compound  space group  case  functional  lowest zone-centre optic mode frequency (negative when imaginary) [cm-1]
trigonal AgSnSb  P3m1, no. 156  -  GGA-PBEsol  89.69
rhombohedral C₄H₆N₄O₄  R3̄, no. 148  4 GPa  r2SCAN+D3(BJ)  54.08
tetragonal Ti₅ZnGa₂  I4/mmm, no. 139  -  SevenNet-0 (machine-learned potential)  107.1
Mg2TiNbIr2Zn2  P-4m2  -  GGA-PBEsol  57.87
monoclinic PbSn₄S₅  C2/m, no. 12  -  PET-OMat-S (machine-learned potential)  -40.70
monoclinic C₂₈H₁₈N₂O₂  P2₁/c, no. 14  3 GPa  rVV10  20.06
Zr3Ru2Cu  P4/mmm  -  MACE-MPA-0 (machine-learned potential)  59.70
orthorhombic YTiCu₆  Pmm2, no. 25  -  SevenNet-l3i5 (machine-learned potential)  82.54
orthorhombic CO₂  Pbcn, no. 60  8 GPa  LDA  -82.19
cubic ScHfGa₄  F4̄3m, no. 216  -  PET-OMAD-S (machine-learned potential)  67.75
orthorhombic Al₂BAs₃  Imm2, no. 44  strained +1.5% in shear between [001] and [100]  GGA-PBEsol  88.55
trigonal KAg₃ZnC₆N₆  P312, no. 149  -  SevenNet-0 (machine-learned potential)  28.93